Task: estimate the r²SCAN result for the indium gallium vanadium oxide InGaV2O8 (P-1).
Answer: cell parameter a 4.610 Å, unit cell dimension b 5.603 Å, unit-cell parameter c 9.746 Å, crystal density 5.486 g/cm³ and mean distance to the closest neighbouring atom 1.820 Å

Task: estimate the r²SCAN result for ZnCu3S4 (P-43m).
Answer: cell parameter a 5.221 Å, crystal density 4.482 g/cm³ and mean distance to the closest neighbouring atom 2.253 Å